compound & symmetry & theory & result & experiment \\
\hline
α-K2ZnBr4 & - & r2SCAN+rVV10 & density 3.44 g/cm³; energy above competing phases -17 meV/atom; cohesive energy 2.95 eV/atom & - \\
Ba2 H6 Pt1 & Cmce, no. 64 & r²SCAN & density 6.07 g/cm³; energy above competing phases -21 meV/atom; cohesive energy 3.31 eV/atom & - \\
Mg1 O4 Te1 & Cmmm, no. 65 & r2SCAN+rVV10 & density 5.43 g/cm³; energy above competing phases 23 meV/atom; cohesive energy 4.44 eV/atom & - \\
BaTh4Pt5 & Cmcm & r2SCAN+rVV10 & density 13.43 g/cm³; energy above competing phases 3 meV/atom; cohesive energy 7.04 eV/atom; states at Fermi level 0.69 per eV per atom & - \\
half-Heusler LuAuSn & - & r2SCAN+rVV10 & density 11.48 g/cm³; energy above competing phases -151 meV/atom; cohesive energy 4.85 eV/atom & - \\
wurtzite-derived Zn2PN3 & - & r²SCAN & density 5.40 g/cm³; energy above competing phases -202 meV/atom; cohesive energy 4.00 eV/atom & - \\
Cd3 Cl16 Hg1 Li8 & Pmmm, no. 47 & r2SCAN+rVV10 & density 3.39 g/cm³; energy above competing phases 21 meV/atom; cohesive energy 3.13 eV/atom & - \\
Ho2 Ni1 Te2 & P-4m2, no. 115 & r²SCAN & density 9.05 g/cm³; energy above competing phases 200 meV/atom; states at Fermi level 0.42 per eV per atom & - \\
F9 Pb1 Ta1 & C2/c, no. 15 & optB86b-vdW & density 5.78 g/cm³ & - \\
Rh4As3Te2 & R3m & r²SCAN & density 8.35 g/cm³; energy above competing phases 123 meV/atom; cohesive energy 4.31 eV/atom; states at Fermi level 0.47 per eV per atom & - \\
As1 Si2 Te1 Zr2 & P4/nmm, no. 129 & r²SCAN & density 5.91 g/cm³; energy above competing phases 31 meV/atom; cohesive energy 5.17 eV/atom; states at Fermi level 0.24 per eV per atom & - \\
As2 O6 Tl1 & P-31m, no. 162 & r²SCAN & density 6.53 g/cm³; energy above competing phases -36 meV/atom; cohesive energy 4.00 eV/atom & - \\
SI2O6 & C2/c & r2SCAN+rVV10 & density 4.44 g/cm³; energy above competing phases -23 meV/atom; cohesive energy 3.28 eV/atom & - \\
L12 TmPt3 & - & r²SCAN & density 18.74 g/cm³; energy above competing phases -140 meV/atom; states at Fermi level 0.72 per eV per atom & - \\
B19 AuCd & Pmma & r²SCAN & density 13.65 g/cm³; energy above competing phases -4 meV/atom; cohesive energy 2.46 eV/atom; states at Fermi level 0.25 per eV per atom & AuCd (trigonal, P31m): density 14.02 g/cm³ (298 K, X-ray density, X-ray diffraction) \\
rock-salt LaSe & Fm-3m & GGA-PBE & density 6.36 g/cm³; energy above competing phases -230 meV/atom; cohesive energy 5.42 eV/atom; states at Fermi level 0.68 per eV per atom & cohesive energy 1062 kJ/mol, or 5.503 eV per atom (extrapolated to 0 K from high temperature, Knudsen effusion mass spectrometry) \\
Ge2 Pb7 Te10 & R-3m, no. 166 & r²SCAN & density 7.55 g/cm³; cohesive energy 2.95 eV/atom; states at Fermi level 0.622 per eV per atom & - \\
Ir2 Sb2 Th1 Zr1 & P21/m, no. 11 & r2SCAN+D4 & density 12.46 g/cm³; energy above competing phases 207 meV/atom; states at Fermi level 0.29 per eV per atom & - \\
N2 Pu1 Sr1 & R-3m, no. 166 & r²SCAN & density 9.04 g/cm³; energy above competing phases -132 meV/atom; cohesive energy 4.98 eV/atom & - \\
MgTeO3 & Pnma & r2SCAN+rVV10 & density 5.56 g/cm³; energy above competing phases 46 meV/atom; cohesive energy 4.49 eV/atom & - \\
alpha-ScO(OH) & - & r²SCAN & density 3.27 g/cm³; energy above competing phases -7 meV/atom; cohesive energy 5.83 eV/atom & ScO(OH) (orthorhombic, Cmcm): density 3020 kg/m³, or 3.02 g/cm³ \\
Br1 Zr1 & R-3m, no. 166 & r2SCAN+rVV10 & density 5.66 g/cm³; energy above competing phases -55 meV/atom; cohesive energy 4.91 eV/atom; states at Fermi level 0.16 per eV per atom & - \\
As2 P12 Sn1 Zn1 & Pnma, no. 62 & r²SCAN & density 3.37 g/cm³; energy above competing phases 13 meV/atom; cohesive energy 3.27 eV/atom & - \\
Ga1 O3 Sc1 & R-3, no. 148 & r²SCAN & density 5.08 g/cm³; energy above competing phases 56 meV/atom; cohesive energy 5.99 eV/atom & - \\